DFT results

α-cristobalite SiO2(101) surface with 4.9 single silanol groups per nm², band of the antisymmetric N-C stretch of CH3 bonded to N (mixed with the rock of CH3 bonded to N; one mode per cell) at the reacting site after the step O-H* + SiMe2(NMe2)2 → O-SiMe2(NMe2)* + HNMe2, cell area 1.6 nm² by r2SCAN+rVV10 (remark: not checked against measurements; the product may have lower forms) => infrared intensity (per cell, field normal to the surface) 2.2 km/mol